First-principles data

GGA-PBE run on Al4As3GaSb2 in No. 160 finished: electron effective mass = 0.07 mₑ